Q: What does HSE06 on r2SCAN geometries give for an O atom (bonded to 1 In, 2 Ga and 1 Zn; 3.12 Å from the defect) at an O vacancy holding one H (charge -1; as H on metal; the missing O was bonded to 1 In, 1 Ga and 1 Zn; nearest metals Zn at 1.5 Å, Ga at 2.0 Å, In at 2.8 Å, In at 3.2 Å and Ga at 3.3 Å) in amorphous phase of InGaZnO4 (270 K/ps quench) (remark: such values missed their lab check; a learned potential made the glass; it may ionize in a larger cell; metals trap two of the electrons, and in HSE06 such forms are almost never as stable as charge +1; the sign means little, as η is near 1)?
A: The C_Q(¹⁷O) is 2.19 MHz.